DFT results

## Pb5Y4Ge (C2/m)
GGA-PBEsol results
E_form: -0.5 eV atom⁻¹

## Rb3KIn4Sb4H4 (R3m)
r²SCAN results
E_form: -0.4 eV atom⁻¹

## HgZn2N6F6 (C2/m)
rVV10 results
E_form: -1.2 eV atom⁻¹

## Pd4CaO8 (R-3m)
LDA results
remark: doubtful: it includes the strain energy of another functional's geometry
E_form: -1.1 eV atom⁻¹

## Ni6Ti7 (R-3m)
BEEF-vdW results
remark: doubtful: it includes the strain energy of another functional's geometry
E_form: -0.3 eV atom⁻¹

## K2InAsI6 (R3)
GGA-PBEsol results
E_form: -0.9 eV atom⁻¹

## AlGeTe3 (P-31m)
vdW-DF2 results
remark: doubtful: it includes the strain energy of another functional's geometry
E_form: -0.2 eV atom⁻¹

## IrAg2Br6 (Fm-3m)
HSE results
remark: doubtful: it includes the strain energy of another functional's geometry
E_form: -0.2 eV atom⁻¹